Computed values

compound & system & method & remark & segregation energy from a substitutional site in bulk Au (negative if bound) [eV] \\
\hline
Al at the Σ11 (113)[1-10] symmetric tilt grain boundary in fcc Au & substituting for Au 2.5 Å from the boundary plane, one solute atom per 0.71 nm² & r²SCAN & this method missed its lab check & -0.03 \\